Simulation summary

Q: What does detailed balance with unit sticking on r2SCAN+rVV10//rev-vdW-DF2 give for MoCl5 adsorbed on Mo(110) (remark: the same calculation in rev-vdW-DF2 missed its lab check on binding energies; some starts fell apart, so it may be short-lived)?
A: The log10 of the desorption rate constant in s⁻¹ (200 °C) is -55.1, the log10 of the desorption rate constant in s⁻¹ (300 °C) is -42.4 and the log10 of the desorption rate constant in s⁻¹ (400 °C) is -33.4.